DFT results

* (2×2) reconstruction of clean GaAs(111)A, neutral N atom on As's site, surface cell area 1.66 nm²: r2SCAN+rVV10 mean length of the N atom's bonds to the host (in the second atomic layer (a fourfold site)) 2.05 Å, mean length of the N atom's bonds to the host (in the second atomic layer (a threefold site)) 1.89 Å, mean length of the N atom's bonds to the host (in the fourth atomic layer) 2.05 Å, mean length of the N atom's bonds to the host (in the sixth atomic layer) 2.05 Å